{"compound": "KScS2", "space_group": "R-3m", "system": "P substituting for S, 1 in 14", "method": "vdW-DF", "net spin moment of the cell [μB]": 1, "largest spin moment on one atom [μB]": 0.591}
{"compound": "monoclinic Ca2MgHg3O6", "space_group": "C2/m", "method": "DFT (r2SCAN)", "volume [Å³/atom]": 15.8}
{"compound": "monoclinic ordered ZnSe0.2Te0.8", "space_group": "Cm", "system": "(010) face, 6.4 Å film", "method": "DFT (PBEsol)", "surface energy [J/m2]": 0.36}
{"compound": "Co4NiPd3", "space_group": "P-6m2", "method": "PBEsol+DMFT", "largest lasting moment of a d shell in the paramagnet [μB]": 1.469, "largest instantaneous moment of a d shell [μB]": 1.848, "mass enhancement of the quasiparticles": 3.463}
{"compound": "tetragonal Cs5AgBr4", "space_group": "I4/mmm", "system": "(110) face, 10.8 Å film", "method": "DFT (PBEsol)", "surface energy [J/m2]": 0.09}
{"compound": "orthorhombic Sr2LaNbN4", "space_group": "Pmn21", "system": "neutral vacancy on the Nb sublattice, 32-atom cell", "method": "DFT (r2SCAN)", "net spin moment of the cell [μB]": 5}
{"compound": "Ba3ScTa2O9", "space_group": "P-3m1", "system": "neutral Ta vacancy, 30-atom cell, from the pure elements", "method": "hybrid DFT (HSE06)", "remark": "doubtful: it includes the strain energy of another functional's geometry", "formation energy [eV]": 13.44}
{"compound": "Zr8NO2", "system": "(10-10) film, about 12 Å thick (on the ordered crystal's own axes), with Se for the outermost O", "method": "hybrid DFT (HSE06)", "density of states within about 0.2 eV of the Fermi level [states/eV per atom]": 0.592}